DFT results

r2SCAN+rVV10 predicts that Mg-doped monoclinic Hf0.25Zr0.75O2 (P21/c) with Mg on 3.12% of cation sites and charge-compensating vacancies on 1.56% of O sites (stress-free, one quasi-random Zr24Hf7MgO63 cell) (remark: not checked against measurements) has a bulk modulus (Voigt–Reuss–Hill average) of 181 GPa and a shear modulus (Voigt–Reuss–Hill average) of 92 GPa.
r2SCAN+rVV10 gives Li-doped monoclinic Hf0.5Zr0.5O2 (P21/c) with Li on 6.25% of cation sites and charge-compensating vacancies on 4.69% of O sites (stress-free, one quasi-random Hf15Zr15Li2O61 cell) (remark: not checked against measurements) a bulk modulus (Voigt–Reuss–Hill average) of 192 GPa and a shear modulus (Voigt–Reuss–Hill average) of 89 GPa.
LDA gives polar o-HfO2 with 6.25% of the cations replaced by Na and 4.69% of the O sites left vacant as compensation (stress-free, one quasi-random Hf30Na2O61 cell) (remark: not checked against measurements; the polar phase is strongly distorted) a bulk modulus (Voigt–Reuss–Hill average) of 196 GPa and a shear modulus (Voigt–Reuss–Hill average) of 88 GPa.
r2SCAN gives polar orthorhombic (Pca21) Hf0.5Zr0.5O2 with Ba on 3.12% of the cation sites and Ta on 6.25% of the cation sites (stress-free, one quasi-random Zr15Hf14Ta2BaO64 cell) (remark: not checked against measurements) a bulk modulus (Voigt–Reuss–Hill average) of 197 GPa and a shear modulus (Voigt–Reuss–Hill average) of 103 GPa.